Calculated properties

Formula & Symmetry & System & Theory & Remark & Result \\
\hline
α-cristobalite SiO2(101) with 4.9 single silanols per nm² & - & band of the O-H stretch of weakly hydrogen-bonded OH bonded to Si (the lower in wavenumber of 2 such; 2 modes per cell) at the reacting site before the step O-H* + SiMe2(NMe2)2 → O-SiMe2(NMe2)* + HNMe2, 1.6 nm² cell & rev-vdW-DF2 & not checked against measurements & per-cell infrared absorption intensity for light polarized normal to the surface 33 km/mol \\
amorphous HfO2 on amorphous InGaZnO4 & - & O atom (bonded to 1 H at 0.96 Å, 1 In at 2.23 Å and 2 Hf at 2.42 to 2.43 Å; bonded to the added H; 0.6 Å into the amorphous InGaZnO4 from the interface) at interstitial H (charge +1; 1.0 Å into the amorphous InGaZnO4 from the interface) in a stack & PBEsol ΔSCF on HSE06 geometries & atoms' shifts narrowly missed their lab check; one small model of the interface & E$_{B}$(O 1s, with defect) − E$_{B}$(O 1s, same atom without defect) 2.20 eV; initial-state contribution to the O 1s core-level shift relative to the same atom without the defect 1.47 eV; ΔE$_{B}$^final(O 1s), screening term only, vs. the same atom without the defect 0.73 eV \\
pristine cobalt (0001) substrate & - & surface Co atom (bonded to 9 Co, and to Si of the adsorbate; level with the adsorbate-free surface's top heavy atom; one of 2 alike) beside the adsorbed product of the step SiH2Cl* → SiH2* + Cl* (earlier: SiH2Cl2 dissociates at its bond to Cl), coverage = 1.19/nm2 & r²SCAN+rVV10 & the product may have lower forms & shortest Co–Co bond length 2.40 Å; Co-Co bond length (max) 2.52 Å; Co–Si(ads) bond length 2.25 Å \\
initially bare Al(100), after adsorbing 9.4 I per nm² & - & removal of one surface atom as AlI3(g), 1.27 nm² cell & rev-vdW-DF2//r²SCAN+rVV10 & not checked against measurements; a rebuilt layer, which a real surface needn't reach; an upper bound & energy cost of removal at the easiest site found, with any ligands abstracted from the surface 1.59 eV \\
4H-SiC (space group P6₃mc) in which Se replaces 6.25% of the C atoms (3.0×10²¹ cm⁻³) & - & periodically repeated neutral dopants, h site coordinated by 4 Si, r2SCAN lattice constants of the pristine host, site symmetry 3m, no SOC & TASK on r²SCAN geometries & not checked against measurements; the structure may be peculiar to so small a cell; another form is close in energy, and other methods may prefer it; one dopant per cell can't show mixed charge states & host-band free-carrier density normalised to the dopant density 0.00 \\
cubic AsGa & F$\bar{4}$3m, No. 216 & S replacing As at the Ga-core Frank partial of vacancy type, partial with b = 1/3⟨111⟩ bounding a (111) stacking fault, ξ ∥ ⟨110⟩, lowest-energy core of those found, 1 defect per 16.0 Å of line length & dielectric-dependent r²SCAN hybrid on r²SCAN geometries & the same calculation in r2SCAN missed its lab check in Si; includes the potential of a charged line, which depends on the cell & defect–dislocation interaction energy at defect charge q = +1, with attraction counted as positive 0.46 eV \\
wet-etch step in which F⁻(aq) cleaves the B-O bond of B(OH)$_{2}$-OSi(OH)$_{3}$ (model cluster for borosilicate glass) & - & explicit solvation +1 H₂O, etchant 1 mol·L⁻¹, associative alternative to the lowest path located & LC-ωPBE-D3(BJ)/SMD//B3LYP-D4 & this method missed its lab check; with so few waters the barrier may be far off & Δ‡G at 25 °C (greatest increase from the reactants or any preceding local minimum) 88.1 kJ/mol \\
the aqueous cleavage of the Ti-O bond of Ti(OH)F2-OTi(OH)3 (a cluster model of TiO2) by HF2⁻ & - & 3 further explicit waters, etchant at 1 mol/L, a path on which the metal first binds the new group & PBE0-D3(BJ)/SMD//B3LYP-D4 & this method missed its lab check; includes the metal's uptake of water; the metal may hold too few waters; forms with a further bridge, which can be much lower, were left out & Gibbs free energy of the reactant complex relative to the separated reactants at 25 °C -17.9 kJ/mol; ΔG at 25 °C from the separated reactants to the first transition state (Ti–F bond formation with hydrogen transfer) 8.9 kJ/mol; ΔG for forming the first intermediate, with the bond unbroken and a new non-water ligand on the metal, from the separate reactants at 25 °C -37.0 kJ/mol; Gibbs energy of the Ti–F bond-forming transition state (TS2) at 25 °C measured from the reactants at infinite separation -10.3 kJ/mol; ΔG(separated reactants → Int2) at 25 °C, with the bond still intact and a new ligand other than water on the metal -62.2 kJ/mol; relative free energy of TS3 (2 H transfers, 25 °C, isolated reactants = 0) -4.0 kJ/mol \\
a-HfO$_{2}$ functionalized with OH at 6.7 groups/nm² & - & N atom (bonded to 2 C and Al) of intact adsorbed Al(NMe2)3, coverage = 0.84/nm2 & HSE06 ΔSCF on r²SCAN+rVV10 geometries & not checked against measurements; one small patch, and a learned potential made the glass; at best metastable, as a reacted form is lower & N 1s XPS chemical shift from N bound to 2 C and one Al in gas-phase Al[N(CH3)2]3 -0.97 eV \\
bare Pd(111) & - & ordered monolayer of the amine C18H39N (R-NH2 → RNH2*, R = octadecyl), 5.09 molecules per nm², 1 per cell & rev-vdW-DF2 & this kind of calculation missed its lab check; r2SCAN+rVV10's magnetism here may be an artefact & monolayer thickness (top atom of the uncoated surface to top atom of the molecules, excluding H) 21.8 Å \\
Si-N cleavage reaction in silicon nitride wet etching by aqueous OH⁻ (model cluster Si(NH$_{2}$)$_{2}$(OH)-NHSiH$_{3}$) & - & 6 added explicit waters, c(etchant) = 1 mol/L, along the associative path & ωB97M-V/SMD//B3LYP-D4 & this method missed its lab check; the change with temperature is unreliable; ωB97M-V's Si-N barriers are far below those from measured etch rates & Δ‡G at 80 °C (greatest increase from the reactants or any preceding local minimum) 60.2 kJ/mol; per-bond log10 TST rate (rate in s⁻¹) for 1 M etchant at T = 80 °C 4.0 \\
MgZnO2 & Pmc21 & Be on Mg's site, an ordered alloy & r2SCAN & - & nearest-neighbour distance d$_{NN}$ of Be (neighbour: O), charge +1 1.60 Å; off-center displacement of Be (charge state +1) 0.46 Å \\